DFT results

HSE predicts that ordered Sc0.5Ga0.25Al0.25N in P4mm has an atomic volume of 10.2 Å3/atom.